Calculated properties

DD-r²SCANH with spin-orbit coupling predicts that Tl3SbO3 [P2_1/c] has a bandgap difference (lowest direct − fundamental, DD-r2SCANH) of 0.00 eV.
DD-r²SCANH with spin-orbit coupling gives Ba2SiSe4 [P2_1/m] a bandgap difference (lowest direct − fundamental, DD-r2SCANH) of 0.00 eV.
DD-r²SCANH gives B4O5S [P1] a bandgap difference (lowest direct − fundamental, DD-r2SCANH) of 0.00 eV.
DD-r²SCANH with spin-orbit coupling predicts that RbSc(HPO3)2 [P-3m1] has a bandgap difference (lowest direct − fundamental, DD-r2SCANH) of 0.09 eV.
DD-r²SCANH with spin-orbit coupling gives RbTlB2F8 [R-3m] a bandgap difference (lowest direct − fundamental, DD-r2SCANH) of 0.55 eV.
DD-r²SCANH with spin-orbit coupling gives zirconium pyroarsenate [C2/c] a bandgap difference (lowest direct − fundamental, DD-r2SCANH) of 0.06 eV.
DD-r²SCANH with spin-orbit coupling gives Ba2P2O7 [Pnma] a bandgap difference (lowest direct − fundamental, DD-r2SCANH) of 0.00 eV.
DD-r²SCANH gives BOF [Pca21] a bandgap difference (lowest direct − fundamental, DD-r2SCANH) of 0.00 eV.